Within DD-PBE0 + transition-state theory with r2SCAN prefactors, an O vacancy in amorphous InGaZnO4 of low density (4.75 g/cm³) (168-atom sample no. 5) (remark: a learned potential made the glass; not checked against measurements; corrected for the glass's own relaxation) is found to have an activation energy of the defect's diffusivity (charge +2, 100 to 400 °C) of 1.46 eV and a log10 of the diffusivity's Arrhenius prefactor in cm²/s (charge +2, 100 to 400 °C) of -1.6.